Simulation summary

The initial uptake of Mo(CO)6 after the inhibitor 2,2,6,6-tetramethyl-3,5-heptanedione (enol) (100 Pa; a layer with a one-molecule gap in each cell wherever it stays) on bare Mo(110) versus amorphous SiO2 with 4.1 OH per nm² (precursor at 10 Pa) was studied in transition-state theory on optB88-vdW//r²SCAN+rVV10 (no better than guessing on published processes) (remark: r2SCAN+rVV10 missed its lab check on sticking probabilities; first steps on ideal surfaces, not a film's selectivity; one patch of a glass that a learned potential made; the slab has a lower form; this approach missed its lab check on selectivity; uptake on Mo(110) may be too high; uptake on SiO2 is rough), where its log10 of the relative uptake rate on Mo(110) versus SiO<sub>2</sub> at 150 °C equals 7.1, its log10 of the relative uptake rate on Mo(110) versus SiO<sub>2</sub> at 250 °C equals 9.0 and its log10 of the relative uptake rate on Mo(110) versus SiO<sub>2</sub> at 350 °C equals 8.3.